Calculated properties

We ran r²SCAN on cubic manganese hexafluorozirconate (ε<sub>biax</sub> = -0.5% in the (001) plane) (remark: without LO-TO splitting) and found that its highest phonon wavenumber at q = 0 (without LO–TO splitting) is 647 cm^-1. When Pt<sub>5</sub>Ag<sub>3</sub> (Cmmm, no. 65) is calculated with HSE (remark: without LO-TO splitting), the highest phonon wavenumber at q = 0 (without LO–TO splitting) is 200 cm^-1. When Sc2B2AlN5 (R3m) is calculated with MACE-MPA-0 (machine-learned potential) (remark: without LO-TO splitting), the highest phonon wavenumber at q = 0 (without LO–TO splitting) is 735 cm^-1. When NbWMo<sub>4</sub> (Cmmm, no. 65) is calculated with HSE (remark: without LO-TO splitting), the highest phonon wavenumber at q = 0 (without LO–TO splitting) is 290 cm^-1. When CrCo<sub>3</sub> (Pm-3m, no. 221) is calculated with GGA-PBEsol (remark: without LO-TO splitting), the highest phonon wavenumber at q = 0 (without LO–TO splitting) is 270 cm^-1. We ran r2SCAN+D3(BJ) on TiSnPtS<sub>6</sub> (P3m1, no. 156) (applied [1-100]–[11-20] shear of +5.4%) (remark: without LO-TO splitting) and found that its highest phonon wavenumber at q = 0 (without LO–TO splitting) is 382 cm^-1. When Ge<sub>5</sub>Si<sub>3</sub> (Pm, no. 6) (+3.6% (001) biaxial strain, out-of-plane dimension fixed) is calculated with MACE-MPA-0 (machine-learned potential) (remark: without LO-TO splitting), the highest phonon wavenumber at q = 0 (without LO–TO splitting) is 306 cm^-1. We ran PET-OMAD-S (machine-learned potential) on RuCuTi<sub>2</sub> (Fm-3m, no. 225) (remark: without LO-TO splitting) and found that its highest phonon wavenumber at q = 0 (without LO–TO splitting) is 235 cm^-1. When MgAg4Sn (F-43m) (on the lattice of MgCu4Sn) is calculated with HSE (remark: without LO-TO splitting), the highest phonon wavenumber at q = 0 (without LO–TO splitting) is 443 cm^-1. We ran MACE-MPA-0 (machine-learned potential) on Sr<sub>2</sub>Bi<sub>2</sub>O<sub>7</sub> (Imma, no. 74) (ε<sub>biax</sub> = +1% in the (010) plane) (remark: without LO-TO splitting) and found that its highest phonon wavenumber at q = 0 (without LO–TO splitting) is 627 cm^-1. When Rb3AuI4 (Cmmm) is calculated with GGA-PBEsol (remark: without LO-TO splitting), the highest phonon wavenumber at q = 0 (without LO–TO splitting) is 185 cm^-1. When Sr<sub>3</sub>YO (Pm-3m, no. 221) is calculated with r²SCAN (remark: without LO-TO splitting), the highest phonon wavenumber at q = 0 (without LO–TO splitting) is 177 cm^-1. When NaLi<sub>3</sub>Te<sub>2</sub> (P-4m2, no. 115) is calculated with MACE-MPA-0 (machine-learned potential) (remark: without LO-TO splitting), the highest phonon wavenumber at q = 0 (without LO–TO splitting) is 298 cm^-1. When WRu<sub>2</sub>Cu (Fm-3m, no. 225) is calculated with PET-OMAD-S (machine-learned potential) (remark: without LO-TO splitting), the highest phonon wavenumber at q = 0 (without LO–TO splitting) is 214 cm^-1. We ran PET-OMAD-S (machine-learned potential) on Cd2Zn3S2Se3 (R3m) (+1% biaxial strain in the (11-20) plane) (remark: without LO-TO splitting) and found that its highest phonon wavenumber at q = 0 (without LO–TO splitting) is 315 cm^-1. When CaCoCu2O4 (P4/mmm) is calculated with CHGNet 0.3.0 (machine-learned potential) (remark: without LO-TO splitting), the highest phonon wavenumber at q = 0 (without LO–TO splitting) is 505 cm^-1.